## bare Cu(111) slab, H2O adsorbed on a full inhibitor layer of pyridine (bound by pyridine → C5H4N* + ½ H2; 4.7 per nm²), 1.48 nm² cell, gas at 10 Pa
transition-state theory on optB88-vdW//r²SCAN+rVV10 results
remark: r2SCAN+rVV10 missed its lab check on layers' densities and losses
log10 of the equilibrium site occupancy (fraction of sites) by the intact molecule at 250 °C, neglecting reactions: -8.1

## bare Ru(0001) slab, (cyclopentadienyl)tris(dimethylamido)hafnium adsorbed on a full inhibitor layer of ethanol (bound by EtOH → C2H5O* + ½ H2; 5.7 per nm²), 1.57 nm² cell, gas at 10 Pa
transition-state theory on rev-vdW-DF2//r²SCAN+rVV10 results
remark: not checked against measurements; with estimated vibrations
log10 of the equilibrium site occupancy (fraction of sites) by the intact molecule at 250 °C, neglecting reactions: -10.8

## F-terminated amorphous SiO2 (4.1 F nm⁻²), Mo(CO)6 adsorbed, 1.45 nm² cell, gas at 10 Pa
transition-state theory on ωB97M-V//r²SCAN+rVV10 results
remark: not checked against measurements; one patch of a glass that a learned potential made; the slab has a lower form
log10 of the equilibrium site occupancy (fraction of sites) by the intact molecule at 250 °C, neglecting reactions: -7.6

## Cu2O(100) slab with 5.6 bridge-bonded OH per nm² (native Cu oxide model), dicarbonyl(cyclopentadienyl)cobalt adsorbed, 1.43 nm² cell, gas at 10 Pa
transition-state theory on rev-vdW-DF2//r²SCAN+rVV10 results
remark: not checked against measurements
log10 of the equilibrium site occupancy (fraction of sites) by the intact molecule at 250 °C, neglecting reactions: -7.7